compound, case, functional, remark, result
hydroxylated (0001) surface of wurtzite ZnO with 5.6 bridging OH groups per nm², "C atom (in C3H7O; bonded to H, O and 2 C) of reacted iPrOH (split into C3H7O (on Zn) and H (on O)), θ = 0.92 nm⁻²", r²SCAN ΔSCF on r²SCAN+rVV10 geometries, the slab has an unscreened polarization field; the slab's own field lowers the top's lines by roughly 0.2 eV against the substrate's; other products may be lower, binding energy Eb of the carbon 1s level with respect to the vacuum level of the surface without adsorbates (calibrated to one measured line) 289.60 eV
"HfO2(001) (monoclinic, clean surface)", "C atom (bonded to H and 2 C, and to Hf of the surface; one of 2 alike) of intact adsorbed Ru(EtCp)2, θ = 0.95 nm⁻²", r²SCAN ΔSCF on r²SCAN+rVV10 geometries, "its lab check passed, but had no case like this; the surface is metastable, as it has a lower form; partly dissociated, with a bond stretched by over 18%; a bond of the surface opens", binding energy Eb of the carbon 1s level with respect to the vacuum level of the surface without adsorbates (calibrated to one measured line) 289.79 eV
β-Ga2O3 (010) surface without adsorbates, "C atom (in C2H6N; bonded to 3 H and N; one of 2 alike) of reacted SiMe2(NMe2)2 (split into C4H12NSi (on Ga and O) and C2H6N (on Ga)), θ = 0.73 nm⁻²", r²SCAN ΔSCF on r²SCAN+rVV10 geometries, "its lab check passed, but had no case like this; the surface is metastable, as it has a lower form; other products may be lower", binding energy Eb of the carbon 1s level with respect to the vacuum level of the surface without adsorbates (calibrated to one measured line) 291.25 eV
bare Pnma-NiSi(010) (shortest cell edge along b), "C atom (bonded to 3 H and C; one of 3 alike) of intact adsorbed tBuNH2, θ = 0.89 nm⁻²", r²SCAN ΔSCF on r²SCAN+rVV10 geometries, "its lab check passed, but had no case like this; the thin slab distorts; the surface is metastable, as it has a lower form", C 1s core-level binding energy relative to EF (calibrated against one experimental peak) 285.12 eV
clean W(110) surface, "C atom (bonded to 2 H and 2 C, and to W of the surface) of intact adsorbed butanal, θ = 0.88 nm⁻²", PBEsol ΔSCF on r²SCAN+rVV10 geometries, "its lab check passed, but had no case like this", C 1s core-level binding energy relative to EF (calibrated against one experimental peak) 285.18 eV
α-cristobalite SiO2(101) surface with 4.9 single silanol groups per nm², "C atom (in C4H12NO3Si; bonded to 3 H and C; C-C 1.51 Å) of the adsorbed product of the step O-SiH2(NEt2)* + O3 → O-SiH2(NEtCHMe-OOOH)* (earlier: SiH2(NEt2)2 binds at O-H and loses NEt2 as HNEt2), θ = 0.61 nm⁻²", r²SCAN ΔSCF on r²SCAN+rVV10 geometries, "its lab check passed, but had no case like this; the product may have lower forms", binding energy Eb of the carbon 1s level with respect to the vacuum level of the surface without adsorbates (calibrated to one measured line) 290.83 eV
hydroxylated (001) face of monoclinic-phase ZrO2 bearing 7.5 bridging OH groups per square nanometer, "C atom (in C12H29N3Ta; bonded to 3 H and C; one of 7 alike) of the adsorbed product of the step O-H* + Ta(NtBu)(NEt2)3 → O-Ta(NtBu)(NEt2)2* + HNEt2, θ = 0.93 nm⁻²", PBEsol ΔSCF on r²SCAN+rVV10 geometries, "its lab check passed, but had no case like this; the product may have lower forms", binding energy Eb of the carbon 1s level with respect to the vacuum level of the surface without adsorbates (calibrated to one measured line) 289.40 eV
pristine p(2×2)-reconstructed Ge(100) with buckled dimers, "C atom (bonded to 2 H, C and Ga; C-C 1.53 Å, C-Ga 1.98 Å; one of 2 alike) of intact adsorbed GaEt3, θ = 0.78 nm⁻²", PBEsol ΔSCF on r²SCAN+rVV10 geometries, "its lab check passed, but had no case like this; at best metastable, as a reacted form is lower", binding energy Eb of the carbon 1s level with respect to the vacuum level of the surface without adsorbates (calibrated to one measured line) 288.20 eV
"(0001) face of hexagonal-phase La2O3 after hydroxylation, with OH at an areal density of 10.0 nm⁻²", "C atom (in C7H11NZr; bonded to H, 2 C and Zr; one of 5 alike) of the adsorbed product of the step O-H* + O-Zr(C5H5)(NMe2)2* → (O)2Zr(C5H5)(NMe2)* + HNMe2 (earlier: ZrCp(NMe2)3 binds at O-H and loses NMe2 as HNMe2), θ = 0.83 nm⁻²", HSE06 ΔSCF on r²SCAN+rVV10 geometries, "its lab check passed, but had no case like this; one of several forms of this termination; the surface is metastable, as it has a lower form; the product may have lower forms; a little less sure, as it converged slowly", binding energy Eb of the carbon 1s level with respect to the vacuum level of the surface without adsorbates (calibrated to one measured line) 288.28 eV
hydrogen-passivated Si0.5Ge0.5(100)-2×1 surface (one H on each dimer atom), "C atom (in C4H12NSi; bonded to 3 H and C; one of 2 alike) of the adsorbed product of the step Si-H* + SiH2(NEt2)2 → Si-SiH2(NEt2)* + HNEt2, θ = 0.82 nm⁻²", r²SCAN ΔSCF on r²SCAN+rVV10 geometries, "its lab check passed, but had no case like this; one random arrangement of the alloy; the product may have lower forms", binding energy Eb of the carbon 1s level with respect to the vacuum level of the surface without adsorbates (calibrated to one measured line) 289.42 eV
(2×2) phase of fcc-site O on Pt(111) at 1/4 ML coverage, "C atom (in C9H9O3Ru; bonded to 3 C and Ru; one of 2 alike) of the adsorbed product of the step Ru(dmbd)(CO)3 → C9H9O3Ru* + H* (Ru(dmbd)(CO)3 dissociates at a C-H bond of one of the diene's methyls; dmbd = 2,3-dimethylbutadiene), θ = 0.94 nm⁻²", r²SCAN ΔSCF on r²SCAN+rVV10 geometries, "its lab check passed, but had no case like this; the program warned about the relaxation's electronic state; the product may have lower forms", C 1s core-level binding energy relative to EF (calibrated against one experimental peak) 284.05 eV
"bare (100) face of diamond, reconstructed 2×1 with symmetric dimers", "C atom (in CH3; bonded to 3 H, and to C of the surface) of reacted SiMe3(NMe2) (split into C4H12NSi (on C) and CH3 (on C)), θ = 0.99 nm⁻²", PBEsol ΔSCF on r²SCAN+rVV10 geometries, "its lab check passed, but had no case like this; other products may be lower", binding energy Eb of the carbon 1s level with respect to the vacuum level of the surface without adsorbates (calibrated to one measured line) 289.82 eV; XPS chemical shift of C 1s from the substrate component -1.24 eV
amorphous Ta2O5 with a surface OH density of 4.7 nm⁻², "C atom (in C8H19N2Ta; bonded to N and 3 C) of the adsorbed product of the step O-H* + O-Ta(NtBu)(NEt2)2* → (O)2Ta(NtBu)(NEt2)* + HNEt2 (earlier: Ta(NtBu)(NEt2)3 binds at O-H and loses NEt2 as HNEt2), θ = 0.79 nm⁻²", r²SCAN ΔSCF on r²SCAN+rVV10 geometries, "its lab check passed, but had no case like this; one small patch, and a learned potential made the glass; the surface is metastable, as it has a lower form; the product may have lower forms", binding energy Eb of the carbon 1s level with respect to the vacuum level of the surface without adsorbates (calibrated to one measured line) 290.12 eV
amorphous Al2O3 with a surface OH density of 7.2 nm⁻², "C atom (bonded to H, O and 2 C; one of 4 alike) of intact adsorbed Hf(OiPr)4, θ = 0.45 nm⁻²", r²SCAN ΔSCF on r²SCAN+rVV10 geometries, "its lab check passed, but had no case like this; one small patch, and a learned potential made the glass; the surface is metastable, as it has a lower form", binding energy Eb of the carbon 1s level with respect to the vacuum level of the surface without adsorbates (calibrated to one measured line) 290.97 eV
clean Mo(110) surface, "C atom (bonded to 2 H, N and C; one of 4 alike) of intact adsorbed Hf(NEtMe)4, θ = 0.65 nm⁻²", r²SCAN ΔSCF on r²SCAN+rVV10 geometries, "its lab check passed, but had no case like this", C 1s core-level binding energy relative to EF (calibrated against one experimental peak) 285.62 eV
"fluorinated bixbyite In2O3(111), with 3.4 bridging F per nm²", "C atom (in C5H7O2; bonded to H and 2 C) of reacted acetylacetone (enol) (split into C5H7O2 (on In) and H (on O)), coverage 0.56 per nm²", HSE06 ΔSCF on r²SCAN+rVV10 geometries, "its lab check passed, but had no case like this; other products may be lower", binding energy Eb of the carbon 1s level with respect to the vacuum level of the surface without adsorbates (calibrated to one measured line) 289.55 eV
clean anatase-TiO2(101) slab, "C atom (bonded to H, N and C; one of 2 alike) of intact adsorbed pyridine, θ = 0.86 nm⁻²", r²SCAN ΔSCF on r²SCAN+rVV10 geometries, -, binding energy Eb of the carbon 1s level with respect to the vacuum level of the surface without adsorbates (calibrated to one measured line) 291.35 eV
β-Si3N4(0001) surface with 6.0 F and 6.0 NH per nm², "C atom (bonded to 3 H and Al; one of 3 alike) of intact adsorbed AlMe3, θ = 0.67 nm⁻²", r²SCAN ΔSCF on r²SCAN+rVV10 geometries, "its lab check passed, but had no case like this; at best metastable, as a reacted form is lower", binding energy Eb of the carbon 1s level with respect to the vacuum level of the surface without adsorbates (calibrated to one measured line) 288.15 eV
(2×2) phase of fcc-site O on Ir(111) at 1/4 ML coverage, "C atom (bonded to 3 H and Si; one of 2 alike) of intact adsorbed SiMe2Cl2, θ = 0.98 nm⁻²", PBEsol ΔSCF on r²SCAN+rVV10 geometries, "its lab check passed, but had no case like this; at best metastable, as a reacted form is lower", C 1s core-level binding energy relative to EF (calibrated against one experimental peak) 284.07 eV
"OH/H-terminated Si(100)-(2×1) (one of each per dimer, all OH on the same side of the dimer row)", "C atom (in C6H18N3Sn; bonded to 3 H and N; one of 6 alike) of the adsorbed product of the step O-H* + Sn(NMe2)4 → O-Sn(NMe2)3* + HNMe2, θ = 0.85 nm⁻²", HSE06 ΔSCF on r²SCAN+rVV10 geometries, "its lab check passed, but had no case like this; the surface is metastable, as it has a lower form; the product may have lower forms", binding energy Eb of the carbon 1s level with respect to the vacuum level of the surface without adsorbates (calibrated to one measured line) 290.67 eV
bare TiN(100) surface, "C atom (in C12H29N3Ta; bonded to 3 H and C; one of 7 alike) of the adsorbed product of the step Ta(NtBu)(NEt2)3 → Ta(NtBu)(NEt2)2* + NEt2*, θ = 0.86 nm⁻²", RPBE ΔSCF on r²SCAN+rVV10 geometries, "its lab check passed, but had no case like this; the product may have lower forms; the hole is probably overscreened in this small cell", C 1s core-level binding energy relative to EF (calibrated against one experimental peak) 285.73 eV
clean c-TaN(100) with a distorted structure, "C atom (bonded to 3 H and Ga) of intact adsorbed GaMe3, θ = 0.65 nm⁻²", PBEsol ΔSCF on r²SCAN+rVV10 geometries, "its lab check passed, but had no case like this; the thin slab distorts; the surface is metastable, as it has a lower form; the slab is probably too thin, so it may be 0.4 eV off", C 1s core-level binding energy relative to EF (calibrated against one experimental peak) 284.45 eV
hydroxylated cubic bixbyite Y2O3(111) (3.1 bridging OH/nm²), "C atom (in C2H6In; bonded to 3 H and In; C-In 2.18 Å) of the adsorbed product of the step O-H* + InMe3 → O-InMe2* + CH4, θ = 0.52 nm⁻²", r²SCAN ΔSCF on r²SCAN+rVV10 geometries, "its lab check passed, but had no case like this; the product may have lower forms", binding energy Eb of the carbon 1s level with respect to the vacuum level of the surface without adsorbates (calibrated to one measured line) 288.19 eV
bare Pd(111), "C atom (in CH3; bonded to 3 H, and to Pd of the surface) of the adsorbed product of the step AlMe3 → AlMe2* + Me*, coverage 0.95 per nm²", RPBE ΔSCF on r²SCAN+rVV10 geometries, "its lab check passed, but had no case like this; the product may have lower forms", C 1s core-level binding energy relative to EF (calibrated against one experimental peak) 283.02 eV
bare AlN(10-10) surface, "C atom (in C4H10AlO; bonded to H, O and 2 C) of reacted AlMe2(OiPr) (split into C4H10AlO (on Al and N) and CH3 (on Al)), θ = 0.59 nm⁻²", r²SCAN ΔSCF on r²SCAN+rVV10 geometries, "its lab check passed, but had no case like this; other products may be lower", binding energy Eb of the carbon 1s level with respect to the vacuum level of the surface without adsorbates (calibrated to one measured line) 291.68 eV
bare NiAl(110) surface, "C atom (in a molecule with no bond to the surface; bonded to H, 2 C and Pt; one of 4 alike) of intact adsorbed Pt(MeCp)Me3, θ = 1.08 nm⁻²", RPBE ΔSCF on r²SCAN+rVV10 geometries, "its lab check passed, but had no case like this", C 1s core-level binding energy relative to EF (calibrated against one experimental peak) 284.59 eV
clean Cu(111) surface, "C atom (bonded to 3 H and C; one of 6 alike) of intact adsorbed 2,2,6,6-tetramethyl-3,5-heptanedione (enol), θ = 0.67 nm⁻²", r²SCAN ΔSCF on r²SCAN+rVV10 geometries, "its lab check passed, but had no case like this", C 1s core-level binding energy relative to EF (calibrated against one experimental peak) 284.70 eV
bare GaAs(110) surface, "C atom (bonded to 2 F and C, and to As of the surface) of intact adsorbed hexafluorobutadiene, θ = 0.74 nm⁻²", PBEsol ΔSCF on r²SCAN+rVV10 geometries, "its lab check passed, but had no case like this", binding energy Eb of the carbon 1s level with respect to the vacuum level of the surface without adsorbates (calibrated to one measured line) 293.91 eV
amorphous InGaZnO4 with a surface OH density of 6.9 nm⁻², "C atom (in a molecule with no bond to the surface; bonded to O and Mo; one of 6 alike) of intact adsorbed Mo(CO)6, θ = 0.86 nm⁻²", PBEsol ΔSCF on r²SCAN+rVV10 geometries, "its lab check passed, but had no case like this; one small patch, and a learned potential made the glass; the surface is metastable, as it has a lower form", binding energy Eb of the carbon 1s level with respect to the vacuum level of the surface without adsorbates (calibrated to one measured line) 292.15 eV